Formula  Space group  System  Theory  Remark  Result
alpha-aluminum oxide  -  carbon–chlorine complex (CO–ClO), most favourable atomic arrangement for each defect charge  DD-r2SCAN  not checked against measurements  relaxation volume at charge +1, Fermi level at the top of the valence band 16.0 Å^3; relaxation volume ΔV_rel of the +1 charge state, Fermi energy at the conduction band edge 24.1 Å^3; linear strain dependence of the formation energy under in-plane biaxial tension on (001), defect charge +1, Fermi level pinned at the valence band edge -399 meV/%; minimum ∂E_form/∂ε over orientations, uniaxial tension along [100] with lateral relaxation, charge state +1, Fermi level at Ev -158 meV/%; formation energy change per unit tensile strain under [100] uniaxial stress, highest value over orientations, q = +1, EF at the valence band maximum -114 meV/%
Rh  Fm-3m  cleavage through a sheet of Pt on Rh sites in the (111) plane, 4.0 Pt per nm² or 1 per 4 primitive cells of the plane, neutral cell, cut between atomic planes 2.19 Å apart  RPBE on rescaled r2SCAN geometries  not checked against measurements; may be of another magnetic state  relaxed work of separation W_sep (both surfaces combined) 3.44 J m⁻²
a-In-Ga-O (cation ratio In:Ga = 2:1)  -  O atom (neighbours Ga at 1.84 Å (which has 4 O), In at 2.19 Å (5 O), In at 2.44 Å (5 O), In at 2.44 Å (6 O); 2.33 Å from the defect) at an O vacancy (charge 0; the missing O was bonded to 2 In and 2 Ga; nearest metals Ga at 1.6 Å, In at 2.1 Å, Ga at 2.2 Å, In at 2.4 Å and Ga at 3.4 Å)  DFT-r2SCAN  not checked against measurements; a learned potential made the glass; the structure isn't a minimum in HSE06; with the core hole its sign may differ  initial-state O 1s core-level binding energy shift relative to the O average in the defect-free film 0.27 eV; change in the atom's initial-state O 1s binding energy on introducing the defect 0.61 eV
monoclinic zirconium dioxide  #14  magnesium–niobium complex (MgZr–NbZr), most favourable atomic arrangement for each defect charge  DFT-r2SCAN  the pair may not be bound; not checked against measurements  relaxation volume at charge -3, Fermi level at the top of the valence band 5.0 Å^3; relaxation volume ΔV_rel of the -3 charge state, Fermi energy at the conduction band edge 4.7 Å^3
zinc-blende gallium arsenide  #216  zinc–vacancy complex (ZnGa–VAs), charge +1, spin 1/2, about Cs symmetry, nucleus: Ga with 4 As at 2.45 to 2.47 Å, 4.04 Å from the atom with the most spin  DD-PBE0 on HSE06 geometries  this charge is never the stable one  Voronoi atomic spin population ρ 0.017 electrons
Ti adatom on Ir(110)  -  -  RPBE  the same calculation in r2SCAN+rVV10 missed its lab check on metal adatoms  Eb of the adatom relative to the free atom (negative = bound) -6.658 eV
amorphous In-Ga-Zn-O (In:Ga:Zn = 3:2:1)  -  In atom (bonded to 6 O; 2.58 Å from the defect) at interstitial H (charge +1; as a hydroxyl; nearest metals In at 2.6 Å, In at 2.6 Å, Ga at 2.6 Å, Ga at 2.7 Å and In at 3.0 Å)  HSE06 on r2SCAN geometries  such values missed their lab check, which had only other elements; a learned potential made the glass  ¹¹⁵In NQCC (C_Q) -222 MHz
bare Re(0001)  -  ordered monolayer of the carboxylic acid C9H18O2 (R-COOH → RCOO* + ½ H2, R = octyl)  r2SCAN+rVV10 on rev-vdW-DF2 geometries  this kind of calculation missed its lab check  energetically most favorable coverage on a per-molecule basis (out of 3.81, 4.36 and 5.08) 4.36 molecules/nm²